| formula | space group | case | method | result |
|---|---|---|---|---|
| As₃BiMn₂Sr₂ | Imm2 | transition: Néel | r2SCAN fit to orders | Curie–Weiss temperature ΘCW from exchange parameters fitted to magnetic orderings -2160 K; magnon bandwidth W from a fit to the energies of magnetic configurations 144 meV; magnon velocity from energy mapping 44.4 km s⁻¹ |
| AuLiSe | Fddd | - | r2SCAN+rVV10 | E_f -0.70 eV atom⁻¹ |
| IRhTe | C2/m | - | r2SCAN+rVV10 | magnetization M 0.00 Bohr magnetons per atom |
| gadolinium oxide hydroxide | Pca2₁ | - | r2SCAN+rVV10 | atomic volume 11.1 Å3/atom |
| Ra2PdUO6 | I4/m | - | r2SCAN+rVV10 | density ρ 9.17 g/cm^3; energy relative to competing phases 2 meV per atom; cohesive energy 5.86 eV atom⁻¹ |
| rosiaite-type lead metaantimonate | - | - | r2SCAN+rVV10 | density ρ 6.95 g/cm^3; energy relative to competing phases -64 meV per atom; cohesive energy 4.47 eV atom⁻¹ |
| lutetium hydride oxide | P4/nmm | - | HSE06 | magnetization M 0.00 Bohr magnetons per atom |
| La3Cu4ThO12 | Im-3 | - | r²SCAN | atomic volume 11.4 Å3/atom |
| yttrium oxide bromide | P4/nmm | orbitals: Br O Y | r2SCAN+D4 | calculated band gap of the free-standing monolayer 5.37 eV |
| LiS₂Sm | P3̄m1 | - | vdW-DF-cx | atomic volume 21.3 Å3/atom |
| Ag2BrCl3 | R-3m | - | r²SCAN | atomic volume 25.2 Å3/atom |
| Ho4OsBr4 | C2/c | - | GGA-PBE | atomic volume 29.0 Å3/atom |